First-principles data

Task: estimate the r²SCAN-D4//ωB97X-D3(BJ) result for the gas-phase dissociation SbHMe2 → SbMe2 + H (remark: not checked against measurements).
Answer: 0 K bond dissociation energy 2.73 eV

Q: What does CCSD(T)//ωB97X-D3(BJ) give for the gas-phase dissociation nHexNH2 → CH3CH2CH2CH2CH2CH2NH + H (parent molecule: hexylamine) (remark: not checked against measurements)?
A: The 0 K bond dissociation energy is 4.23 eV.

Task: estimate the B2GP-PLYP-D3(BJ)//ωB97X-D3(BJ) result for vapor-phase PtCl(CO) splitting into neutral PtCl and CO fragments (remark: not checked against measurements).
Answer: 0 K bond dissociation energy 2.77 eV

Task: estimate the r²SCAN-D4//ωB97X-D3(BJ) result for gas-phase SiF2BrI fragmenting into SiF2Br and atomic iodine (remark: not checked against measurements).
Answer: 0 K bond dissociation energy 3.15 eV

Task: estimate the CCSD(T)//ωB97X-D3(BJ) result for the gas-phase dissociation B(allyl)Me2 → B(allyl)Me + CH3 (remark: not checked against measurements).
Answer: 0 K bond dissociation energy 3.71 eV

Q: What does r²SCAN-D4//ωB97X-D3(BJ) give for the gas-phase dissociation InCpMe → InMe + Cp (remark: not checked against measurements)?
A: The 0 K bond dissociation energy is 1.28 eV.

Task: estimate the ωB97M-V//ωB97X-D3(BJ) result for the gas-phase dissociation WO2I → WO2 + I (remark: not checked against measurements; spin-contaminated).
Answer: 0 K bond dissociation energy 3.34 eV

Task: estimate the B2GP-PLYP-D3(BJ)//ωB97X-D3(BJ) result for the gas-phase dissociation ZnEt(iBu) → ZnEt + iBu (remark: not checked against measurements).
Answer: 0 K bond dissociation energy 2.88 eV

Q: What does r²SCAN-D4//ωB97X-D3(BJ) give for the gas-phase dissociation Te(OH)(OEt) → Te(OH) + OEt (remark: not checked against measurements; a structure keeps a stray imaginary mode)?
A: The 0 K bond dissociation energy is 2.17 eV.

Task: estimate the B2GP-PLYP-D3(BJ)//ωB97X-D3(BJ) result for the gas-phase dissociation Ru(CO)4(NCMe) → Ru(CO)3(NCMe) + CO (NCMe: acetonitrile) (remark: not checked against measurements).
Answer: 0 K bond dissociation energy 1.17 eV

Q: What does ωB97M-V//ωB97X-D3(BJ) give for the gas-phase dissociation Ni(OH)(acac) → Ni(OH) + acac (acac: acetylacetonato) (remark: not checked against measurements)?
A: The 0 K bond dissociation energy is 4.13 eV.

Q: What does PBE0-D3(BJ)//ωB97X-D3(BJ) give for gas-phase GeI2 fragmenting into GeI and atomic iodine (remark: not checked against measurements)?
A: The 0 K bond dissociation energy is 2.74 eV.

Task: estimate the CCSD(T)//ωB97X-D3(BJ) result for vapor-phase AlCl(NH3) splitting into neutral AlCl and NH3 fragments (remark: not checked against measurements).
Answer: 0 K bond dissociation energy 0.44 eV

Task: estimate the CCSD(T)//ωB97X-D3(BJ) result for the gas-phase dissociation NMe2 → NMe + CH3 (parent molecule: dimethylaminyl radical) (remark: not checked against measurements).
Answer: 0 K bond dissociation energy 3.03 eV

Q: What does PBE0-D3(BJ)//ωB97X-D3(BJ) give for gas-phase GeHBr3 fragmenting into GeHBr2 and atomic bromine (remark: not checked against measurements)?
A: The 0 K bond dissociation energy is 3.25 eV.

Task: estimate the B2GP-PLYP-D3(BJ)//ωB97X-D3(BJ) result for the gas-phase dissociation (SiMe2O)3 → C5H15O3Si3 (SMILES C[Si]1O[Si](C)(C)O[Si](C)(C)O1) + CH3 (parent molecule: hexamethylcyclotrisiloxane) (remark: not checked against measurements).
Answer: 0 K bond dissociation energy 4.01 eV

Task: estimate the CCSD(T)//ωB97X-D3(BJ) result for the gas-phase dissociation MoCl(NMe2) → MoCl + NMe2 (remark: not checked against measurements).
Answer: 0 K bond dissociation energy 3.16 eV

Q: What does B2GP-PLYP-D3(BJ)//ωB97X-D3(BJ) give for gas-phase BHI2 fragmenting into BI2 and atomic hydrogen (remark: not checked against measurements)?
A: The 0 K bond dissociation energy is 4.23 eV.

Q: What does B2GP-PLYP-D3(BJ)//ωB97X-D3(BJ) give for the gas-phase dissociation InCl2I → InCl2 + I (remark: not checked against measurements)?
A: The 0 K bond dissociation energy is 2.64 eV.

Task: estimate the ωB97M-V//ωB97X-D3(BJ) result for the gas-phase dissociation ZrF → Zr + F (remark: not checked against measurements; a ground state's spin is unsure; an atom's spin-orbit lowering may be too small).
Answer: 0 K bond dissociation energy 6.36 eV

Task: estimate the PBE0-D3(BJ)//ωB97X-D3(BJ) result for the gas-phase dissociation TaCl4(dmae) → TaCl3(dmae) + Cl (dmae: 2-dimethylaminoethoxo) (remark: not checked against measurements).
Answer: 0 K bond dissociation energy 3.92 eV

Q: What does PBE0-D3(BJ)//ωB97X-D3(BJ) give for the gas-phase dissociation B(CH2tBu)Cl2 → BCl2 + CH2tBu (remark: not checked against measurements)?
A: The 0 K bond dissociation energy is 4.25 eV.

Task: estimate the PBE0-D3(BJ)//ωB97X-D3(BJ) result for gas-phase Nb(SiH3)F4 fragmenting into Nb(SiH3)F3 and atomic fluorine (remark: not checked against measurements).
Answer: 0 K bond dissociation energy 5.11 eV

Q: What does r²SCAN-D4//ωB97X-D3(BJ) give for the gas-phase dissociation Ga(GeH3)Cl2 → GaCl2 + GeH3 (remark: not checked against measurements)?
A: The 0 K bond dissociation energy is 2.71 eV.